Calculated properties

When oxygen vacancy with incorporated hydrogen near the interface between amorphous HfO2 and the amorphous SiO2 beneath it (5.5 angstroms inside the HfO2 (amorphous) from interface 1) is calculated with HISS (remark: one site in one model; a metastable level in HSE06; the passivant doesn't stay bonded at the defect; the same calculation in HSE06 missed its lab check), the transition level above valence band of amorphous HfO2 (+3/+2) is 4.51 eV and the transition level above valence band of amorphous HfO2 (+2/+1) is 2.40 eV.